CoNi3Ga4Ge4 [I-42m]
functional: DFT-HSE06
density of states within about 0.4 eV of the Fermi level: 0.307 states/eV per atom
energy of mixing from CoGaGe and NiGaGe in the P4/nmm structure: 38.54 meV/atom

tetragonal CGe₂Pb₅ [I4̄2m, No. 121]
functional: HISS
density of states within about 0.4 eV of the Fermi level: 0.145 states/eV per atom

hexagonal NbW₄TiC₆ [P6̄m2, No. 187]
functional: DFT-PBEsol
density of states within about 0.4 eV of the Fermi level: 0.425 states/eV per atom
spin polarisation near the Fermi level: 8.13 %
shear modulus (Hill average): 199.4 GPa
Young's modulus (Hill average): 502.4 GPa
elastic constant C11: 614.3 GPa
elastic constant C12: 215.7 GPa

orthorhombic Mg₂MnRuAl₂ [Cmmm, No. 65]
functional: DFT-HSE06
density of states within about 0.4 eV of the Fermi level: 0.367 states/eV per atom
spin polarisation near the Fermi level: -21.32 %
largest spin moment on one atom: 3.971 μB